DFT results

Task: estimate the rigid-ion Morse (force field) result for the (100) Ca₂Zr₃O₈ surface (C2/m, monoclinic) (15.7 Å film).
Answer: surface energy σ 0.70 J m-2

Task: estimate the HSE06 hybrid DFT result for the (100) Mg₂Rh₂Si surface (P4/mbm, tetragonal) (12.1 Å film) (remark: doubtful: it includes the strain energy of another functional's geometry).
Answer: surface energy σ 1.99 J m-2

Task: estimate the HSE06 hybrid DFT result for the (0001) surface of AgSnCl3 (R-3) (12.0 Å film).
Answer: surface energy σ 0.01 J m-2

Task: estimate the HISS result for the (112̄0) CdHgZn₃Te₅ surface (R3m, rhombohedral) (8.8 Å film) (remark: doubtful: it includes the strain energy of another functional's geometry).
Answer: surface energy σ 0.24 J m-2